Computed values

At the DFT (r2SCAN) level, a nearest-neighbor As_N–B_Ga pair in α-GaN (ground-state structure at each charge state q) (remark: one charge would lose its carrier to a band; not checked against measurements) shows a (+2/+1) CTL above the VBM of -0.20 eV, a rate of change with pressure of E_T − E_V for the (+2/+1) level of -20 meV/GPa and a linear pressure coefficient of E_CBM − ε(+2/+1) of 56 meV/GPa.
According to ωB97M-V//ωB97X-D3(BJ), the gas-phase dissociation GeHMe3⁺ → GeHMe2⁺ + CH3 (remark: not checked against measurements) has a fragmentation energy at 0 K of 0.81 eV.
At the r2SCAN+rVV10//rev-vdW-DF2 level, Al-terminated Ni2Al3(10-11) with additional Al adatoms on top (slab area 1.21 × 10⁻¹⁴ cm² per cell) (remark: not checked against measurements; the program warned about an electronic state) shows an average formation energy per adsorbate at a coverage of 6.6 nm⁻², relative to bulk Al of -0.05 eV, an average formation energy per adsorbate at a coverage of 8.3 nm⁻², relative to bulk Al of -0.03 eV, an average formation energy per adsorbate at a coverage of 10.8 nm⁻², relative to bulk Al of -0.02 eV and an average formation energy per adsorbate at a coverage of 12.4 nm⁻², relative to bulk Al of -0.02 eV.
At the DFT (r2SCAN) level, a Si dangling bond with two Si back bonds and one O back bond near the Si(001)/HfO2 interface after H addition (0.6 Å from the bottom HfO2/Si(001) interface (interface 2), on the Si side) (remark: one site in one model; shallow levels aren't counted; a lower structure may be missing) shows a thermodynamically stable charge state across the entire band gap of Si of 0.00 e.
According to RPBE + transition-state theory with r2SCAN vibrations, atomic Al(ads) on the Al-terminated (100) plane of CsCl-type RuAl (lowest-energy termination, no surface reconstruction) (remark: the same calculation in r2SCAN missed its lab check on pure metals' adatoms; uses lower magnetic states in which it wasn't relaxed) has a log10 of the defect diffusion coefficient in cm²/s at 300 °C of -6.1, a decimal logarithm of the thickness-weighted surface mass diffusivity δD in cm³/s at 100 °C in the stoichiometric crystal of -39.0, a decimal logarithm of the thickness-weighted surface mass diffusivity δD in cm³/s at 300 °C in the stoichiometric crystal of -28.5 and a decimal logarithm of the thickness-weighted surface mass diffusivity δD in cm³/s at 400 °C in the stoichiometric crystal of -25.6.
According to RPBE//r2SCAN+rVV10, the reaction Mo* + 3 HCOOH(g) → Mo(HCOO)3(g) + 1.5 H2(g) at the added Mo atom (originally bonded to 4 Mo) on adatom on Mo(110) (periodic surface cell, 1.75 nm² in area) (remark: not checked against measurements) has an overall reaction energy per removed atom of 0.23 eV.
According to DD-PBE0 on HSE06 geometries, Mn_i in diamond cubic Si (charge state +1, S = 2, approximately C_3v symmetry) has an integrated spin density summed over all Mn sites of 3.43 electrons and an integrated spin density summed over all Si sites of 0.57 electrons.
At the binary-encounter-Bethe (BEB) theory on Hartree-Fock orbitals with an ωB97M-V threshold level, gaseous SnH2(NH2)2 (name: diamidodihydridotin) (remark: not checked against measurements) shows a peak electron-impact TICS of 9.68 Å² and an electron impact energy at maximum σ_ion of 70 eV.
At the hybrid DFT (HSE06) level, v_P in zinc-blende InP [F-43m, no. 216] (charge 0, spin 1/2, about D2d symmetry, nucleus: P with 4 In at 2.56 Å, 6.54 Å from the atom with the most spin, mean of 8 alike) (remark: this charge is never the stable one; a mean over unlike nuclei or directions) shows a site spin magnetisation (Voronoi-cell integration) of 0.007 electrons and a p-orbital spin population in the atom's PAW sphere of 0.004 electrons.
At the hybrid DFT (HSE06) level, migration of the P_Si–v_Si pair in 4H-SiC [P63mc, no. 186] (path: the lowest for long-range travel within one plane, charge +1) (remark: a change of spin could lower the barrier; a rival form or path lies close; not checked against measurements) shows a lowest principal component of the activation elastic dipole tensor, transition state minus the orientation average of the ground state (positive if the crystal expands) of 2.3 eV, an intermediate principal value of the saddle-point elastic dipole tensor relative to the orientation-averaged ground state (positive = expansive) of 21.3 eV and a largest eigenvalue of ΔP_ij = P_ij(saddle) − ⟨P_ij(ground state)⟩ averaged over orientations (positive for lattice expansion) of 30.7 eV.
According to r2SCAN+rVV10, the tetragonal P42/nmc phase of Hf0.5Zr0.5O2 with Al on 6.25% of the cation sublattice, 1.56% of O sites vacant for charge compensation and a further 1.56% vacant without compensation (fully relaxed, single Hf15Zr15Al2O62 SQS) (remark: not checked against measurements; the cell is held, and may deform if free) has an average ion-clamped dielectric constant ε_∞ of 5.00.
At the rev-vdW-DF2 level, an ordered monolayer of the thiol C12H26S (R-SH → RS* + H*, R = dodecyl, H* on a surface anion) on α-Al2O3 (surface orientation (0001), no adsorbates) (Γ = 3.41 molecules nm⁻², 2/cell) (remark: not checked against measurements) shows a monolayer formation energy per molecule from the uncoated substrate and the vapor (negative values favorable) of -2.34 eV and a ΔE_rxn per unit area (vs uncoated surface + gas, negative if exothermic) of -8.0 eV/nm².